We ran r2SCAN+rVV10 on WCl5 adsorbed at the bare (-111) face of monoclinic ZrO2 (intact molecule, surface coverage 0.75 nm^-2) (remark: at best metastable, as a reacted form is lower in r2SCAN+rVV10) and found that its shortest bond from adsorbate Cl to surface Zr is 2.69 Å, its shortest bond from adsorbate W to surface O is 1.81 Å and its largest change in W-Cl bond length on adsorption is 0.249 Å.

When AlMe2Cl adsorbed on bare ZrN(100) (coverage 0.73 per nm², intact) is calculated with r2SCAN+rVV10, the shortest bond from adsorbate Cl to surface Zr is 2.79 Å, the shortest bond from adsorbate C to surface Zr is 2.69 Å, the shortest bond from adsorbate Al to surface N is 1.90 Å, the largest change in Al-Cl bond length on adsorption is 0.128 Å, the largest change in Al-C bond length on adsorption is 0.075 Å and the largest change in C-H bond length on adsorption is 0.013 Å.